DFT results

According to RPBE//r²SCAN+rVV10, the removal of one surface atom as SiI2(g) on Si(100)-(2×1), with one H on each dimer atom, after replacing 6.8 H per nm² by I (1.18 nm² cell) (remark: not checked against measurements; an upper bound) has an energy cost of removal at the easiest site found, with any ligands abstracted from the surface of 2.84 eV.